According to r2SCANh+SOC, ordered Sn0.5Ge0.5S0.25Se0.75 (space group #6) ((001) biaxial strain, ε∥ = +3%, ε⊥ = 0) has a calculated energy gap of 1.60 eV.
According to PET-OMat-S (machine-learned potential), IrCu2Al4 (space group #65) has a formation energy from the elements of -0.48 eV per atom.
At the DFT-PBEsol level, Ga2AlP2As (space group #8) shows a calculated minimum direct band gap of 1.575 eV.
According to GFN1-xTB (tight binding), Cu3AgCl4 (space group #121) ((001) biaxial strain, ε∥ = +1.6%, ε⊥ = 0) (remark: without LO-TO splitting) has a maximum zone-center phonon frequency (no LO-TO splitting) of 240 cm⁻¹.
At the DFT-PBEsol level, KSmSe2 (space group R-3m) (at 0.5 GPa) shows a density of states N(E) averaged over approximately EF ± 0.2 eV of 2.281 states/eV per atom, an avg. Fermi velocity vF of 0.524 10⁵ m/s, a spin polarization ratio near the Fermi energy of 99.99 % and a largest single-site spin moment (m_max) of 5.304 μB.
At the DFT-r2SCAN level, HfNbRu2N4 (space group P3m1) shows a ρ_calc of 8.763 g/cm3, a mean nearest-neighbour distance of 2.030 Å, a cell parameter a of 3.119 Å, a lattice parameter c of 11.91 Å and a mean Ru-site bond distance (CN = 6) of 2.422 Å.
At the DFT (LDA) level, Ta2CoNi3 (space group #166) (remark: doubtful: it includes the strain energy of another functional's geometry) shows a formation energy from the elements of -0.28 eV per atom.
According to DFT-PBEsol, alpha-GeTe (space group R3m) (+3.6% shear strain between [11-20] and [1-100]) has a lowest q = 0 optical phonon frequency ν_opt (minus sign if imaginary) of 68.29 cm⁻¹.